DFT results

According to MS-B86bl, HfNi₂Si₂ in I4/mmm, #139 (-2% uniaxial strain parallel to [001]) has a cell volume per atom of 13.3 Å3/atom.
At the DFT-HSE06 level, W₂Ge₃ in I4/mmm, #139 shows a cell volume per atom of 15.0 Å3/atom.
At the DFT-PBEsol level, PtAl₇ in P2/m, #10 shows a cell volume per atom of 15.5 Å3/atom.
At the DFT-PBEsol level, Sr2Ni2Si5Ge in Amm2 shows a cell volume per atom of 17.0 Å3/atom.
At the PET-OMat-S (machine-learned potential) level, YRuP in P6̄2m, #189 shows a cell volume per atom of 17.0 Å3/atom.
According to DFT-r2SCAN, LiSi₂P₃ in Imm2, #44 has a cell volume per atom of 19.0 Å3/atom.
At the Tersoff (force field) level, GeSi₃ in P4̄m2, #115 (biaxially strained by -0.75% in the (001) plane) shows a cell volume per atom of 20.5 Å3/atom.
At the DFT (LDA) level, SiSn in P6̄m2, #187 (biaxially strained by +1.6% in the (0001) plane) shows a cell volume per atom of 26.8 Å3/atom.
At the EAM (force field) level, TiMoPtAl in Pmmm (remark: doubtful: it relaxed to a cell whose proportions differ from the given one's by over 8%) shows a cell volume per atom of 16.2 Å3/atom.
At the rVV10 level, BiSb₃Te₆ in Pm, #6 shows a cell volume per atom of 34.7 Å3/atom.
At the DFT-PBEsol level, Ca₂ZnNi₂ in Immm, #71 shows a cell volume per atom of 18.4 Å3/atom.
At the SOGGA11 level, SnSi6C in Pm shows a cell volume per atom of 18.3 Å3/atom.
According to DFT-PBEsol, NbRuIrCo in Pmmm (at 4.5 GPa) has a cell volume per atom of 13.4 Å3/atom.
According to DFT-HSE06, BaSrNF in R3m has a cell volume per atom of 20.9 Å3/atom.
At the DFT-HSE06 level, magnesium germanium phosphide in P4̄m2, #115 (-1% uniaxial strain parallel to [100]) shows a cell volume per atom of 21.7 Å3/atom.
According to DFT-PBEsol, SiGe in Pnnm, #58 has a cell volume per atom of 21.2 Å3/atom.